{"formula": "trigonal La2Pd3Zn6", "sg": "No. 157", "case": "neutral vacancy on the lanthanum sublattice (VLa), 33-atom simulation cell, with respect to the elemental phases", "xc": "HSE", "remark": "doubtful: it includes the strain energy of another functional's geometry", "ΔEf [eV]": 3.5}
{"formula": "monoclinic Pd5CuGa6", "sg": "No. 12", "case": "neutral vacancy on the gallium sublattice (VGa) (8-fold site), 36-atom simulation cell, with respect to the elemental phases", "xc": "r2SCAN+SOC", "remark": "doubtful: it includes the strain energy of another functional's geometry", "ΔEf [eV]": 0.0}